| compound | case | functional | remark | result |
|---|---|---|---|---|
| amorphous InGaZnO4 | O atom (bonded to 2 In and 1 Zn at 1.96 to 2.08 Å), sample 3, generated by quenching, no defect introduced | LAK on r²SCAN geometries | such values missed their lab check; a learned potential made the glass | ¹⁷O C_Q 5.03 MHz |
| non-crystalline SiO2 carrying 4.1 Si-CH3 moieties per nm² | etch step (*O)2Si(CH3)2 + H2O(g) → (*O)Si(CH3)2(OH) + *OH (H2O breaking the Si-O back bond), cleavage of the 1.64 Å bond of the Si initially coordinated by O at 1.64 and 1.65 Å and C at 1.84 and 1.85 Å, cell area 1.45 nm² | transition-state theory on HSE06-D3(BJ)//r²SCAN+rVV10 with a CCSD(T) cluster correction | r2SCAN+rVV10 missed its lab check on barriers; a higher saddle may lie on the way; may include the release of crowding strain; one patch of a glass that a learned potential made; one site of one small amorphous model | decadic logarithm of the barrier-crossing frequency per vacant site in s⁻¹ from the gas at 1 Torr and 25 °C -19.7; decadic logarithm of the barrier-crossing frequency per vacant site in s⁻¹ from the gas at 1 Torr and 250 °C -10.3; decadic logarithm of the barrier-crossing frequency per vacant site in s⁻¹ from the gas at 1 Torr and 600 °C -5.2; log₁₀[k(25 °C)/s⁻¹] for reaction from the adsorbed complex -15.8; log₁₀[k(250 °C)/s⁻¹] for reaction from the adsorbed complex -4.1; log₁₀[k(600 °C)/s⁻¹] for reaction from the adsorbed complex 2.1 |